| Formula | Symmetry | Case | Theory | Remark | Enthalpy of formation [eV atom⁻¹] |
|---|---|---|---|---|---|
| GeCPb6 | Cmm2 | - | rev-vdW-DF2 | doubtful: it includes the strain energy of another functional's geometry | 0.49 |
| strontium bismuth oxide (SrBi2O4) | C2/m, no. 12 | - | rev-vdW-DF2 | - | -1.89 |
| Ti3W3C4 | P3m1 | - | optPBE-vdW | - | -0.24 |
| MoAg | R-3m | - | mBEEF | - | 0.56 |
| CaTiAs2O8 | C2/m | - | PBEsol | - | -2.06 |
| Fe6In2SnSb | P-6m2 | - | GAM | - | 0.29 |
| strontium lutetium oxide (Sr2Lu2O5) | P4/mmm, no. 123 | - | SOGGA | - | -3.04 |
| Ti5In3 | P63/mcm | - | PBEsol | - | -0.11 |
| Cd5Pb2Se7 | R3m | - | PET-MAD-S 1.6 (machine-learned potential) | - | -0.66 |
| scandium niobium nitride (ScNbN2) | P-6m2, no. 187 | - | PBEsol | - | -1.71 |
| In4Al3PAs6 | R3m, no. 160 | - | r²SCAN-L | doubtful: it includes the strain energy of another functional's geometry | -0.43 |
| lithium gallium selenide (LiGaSe2) | Pccm, no. 49 | Pccm order with 50% unlike pairs | r²SCAN+D3(BJ) | - | -0.95 |
| Zr2VSb | P4/mmm | - | PBEsol | - | -0.30 |
| scandium bismuth sulfide (Sc4Bi3S) | Cmmm, no. 65 | - | SevenNet-l3i5 (machine-learned potential) | - | -0.97 |
| BaFePtO6 | P-31c | spins ferromagnetic | LDA | doubtful: it includes the strain energy of another functional's geometry | -1.75 |
| Ta4Co3Ir3Al6 intermetallic | Fmm2, no. 42 | Fmm2 order with 75% unlike pairs | PET-OMat-S (machine-learned potential) | - | -0.36 |